Calculated properties

MgZnO2 (R3m), +0.8% biaxial strain in the (0001) plane
functional: PBEsol
a-axis length: 3.257 Å
unit cell dimension c: 31.33 Å
theoretical density: 4.212 g/cm3
average nearest-neighbor distance ⟨d_NN⟩: 1.977 Å
shortest center-to-vertex distance in the Zn coordination polyhedron: 1.976 Å
maximum distance from Zn to its first-shell neighbors: 1.989 Å

CIn2Pt10S (Pmmm)
functional: PBE
a-axis length: 4.147 Å
b: 7.059 Å
unit cell dimension c: 7.540 Å
theoretical density: 16.73 g/cm3
average nearest-neighbor distance ⟨d_NN⟩: 2.497 Å
shortest center-to-vertex distance in the In coordination polyhedron: 2.785 Å

Fe2CoNi (R3m)
functional: PBE
a-axis length: 2.512 Å
unit cell dimension c: 24.97 Å
theoretical density: 8.375 g/cm3
average nearest-neighbor distance ⟨d_NN⟩: 2.508 Å

O5PTa (C2/c)
functional: r2SCAN
a-axis length: 7.450 Å
b: 7.379 Å
unit cell dimension c: 7.422 Å
theoretical density: 5.464 g/cm3
average nearest-neighbor distance ⟨d_NN⟩: 1.641 Å
angle β between the conventional lattice vectors a and c: 119.6 deg